Computed values

Task: estimate the B3LYP-D4/C-PCM result for TS2 of HO₂⁻-mediated oxidation of the Si-Si bond in the Si(OH)₃-SiH₂SiH₃ cluster (silicon model) in aqueous solution (3 further explicit waters, etchant at 1 mol/L, multistep oxidation; at this point: Si-O forms, Si-Si breaks, O-O breaks and H transfer).
Answer: distance between the central Si and the leaving Si 2.461 Å and magnitude of the imaginary wavenumber 432 1/cm

Task: estimate the B3LYP-D4/C-PCM result for the second intermediate formed when NH₂O⁻ cleaves the Si-Si bond of SiH₂(OH)-SiH₃ (cluster model of silicon) in water (3 further explicit waters, etchant at 1 mol/L, associative path; at this point: with the bond broken and a new group on the center).
Answer: distance between the central Si and the leaving Si 4.338 Å

Q: What does ωB97X-V give for the transition state of the gas-phase addition WOF4 + Si2H6 → W(SiH3O)(SiH3)F4 (singlet path)?
A: The r_Si–Si (bond being broken) is 2.62 Å, the Mayer bond order of the scissile Si–Si bond is 0.61, the incipient W–Si bond distance is 2.90 Å, the Mayer bond order of the forming W-Si bond is 0.42, the incipient Si–O bond distance is 2.08 Å and the Mayer bond order of the forming Si-O bond is 0.41.

Q: What does B3LYP-D4/C-PCM give for the transition state in the aqueous oxidation of the Si-Si bond of Si(SiH3)(OH)2-SiH3 (a cluster model of silicon) by H2O2 (no further explicit waters, etchant at 1 mol/L, one-step oxidation; at this point: 2 Si-O bonds form, Si-Si breaks, O-O breaks and H transfer)?
A: The distance between the central Si and the leaving Si is 2.480 Å, the magnitude of the imaginary wavenumber is 534 1/cm, the Si···O distance for the bond being formed is 1.956 Å and the entering group–reaction centre–leaving group angle is 70 degrees.